{"formula": "orthorhombic Be2Al3As3I4(010) slab", "sg": "C222_1", "xc": "r2SCAN+rVV10", "semilocal electron affinity [eV]": 3.08, "semilocal ionisation energy [eV]": 5.27}
{"formula": "orthorhombic KNaCa2H6", "sg": "Pmc2_1", "xc": "r2SCAN", "magnetic moment [μB/atom]": 0.00}
{"formula": "vacancy-ordered double perovskite cesium hexachlorostannate(111) slab", "xc": "r2SCAN+rVV10", "surface energy [J/m2]": 0.16}
{"formula": "trigonal LiCuSnF6", "sg": "P312", "xc": "r2SCAN", "volume [Å³/atom]": 11.8}
{"formula": "orthorhombic PdBi", "sg": "Cmcm", "xc": "r2SCAN", "formation energy [eV/atom]": -0.25}
{"formula": "ZnCdSe2 on GaIn3As4 at +0% strain, anion first", "xc": "VASP (PBE)", "remark": "positive if it keeps its carrier in the second material", "valence band offset [eV]": 0.281, "conduction band offset [eV]": 0.646}
{"formula": "rhombohedral CaLa2TiO6", "sg": "R-3", "xc": "r2SCAN", "density [g/cm³]": 5.64, "energy above competing phases [meV/atom]": 32, "cohesive energy [eV/atom]": 6.72}
{"formula": "tetragonal Pt2CuGa", "sg": "P4/mmm", "xc": "r2SCAN", "formation energy [eV/atom]": -0.52}
{"formula": "C11b HfPd2(101) slab", "xc": "r2SCAN", "surface energy [J/m2]": 2.00}
{"formula": "SiO2: α-quartz with 1 N and 1 O added, in charge state −2, structure 25f4a2", "xc": "Our DFT code (PBEsol)", "energy from the start [eV]": -0.66}
{"formula": "M'-lutetium tantalate", "xc": "r2SCAN", "remark": "without LO-TO splitting", "highest zone-center phonon [cm-1]": 821}
{"formula": "monoclinic BaZn2F6", "sg": "C2/m", "xc": "r2SCAN", "mean surface energy of the equilibrium shape [J/m²]": 0.39, "share of the equilibrium shape on its main form of face [%]": 47, "flatness of the equilibrium shape": 1.08, "elongation of the equilibrium shape": 1.66, "formation energy of a 5 nm particle [eV per atom]": -3.040}
{"formula": "tetragonal Pd4Pb", "sg": "I4/m", "xc": "r2SCAN", "density [g/cm³]": 12.82, "energy above competing phases [meV/atom]": 18, "cohesive energy [eV/atom]": 4.08, "states at Fermi level [per eV per atom]": 0.49}
{"formula": "GaP doped with beryllium to a concentration of 1×10¹⁵ cm⁻³ at a strain of +0.5%", "xc": "effective-mass theory with HSE06 parameters", "rms radius [nm]": 2.46}
{"formula": "tetragonal Cu2HgS2", "sg": "P-4m2", "xc": "r2SCAN", "formation energy [eV/atom]": -0.14}
{"formula": "β-zirconium monosilicide(010) slab", "xc": "r2SCAN+rVV10", "work function [eV]": 3.21}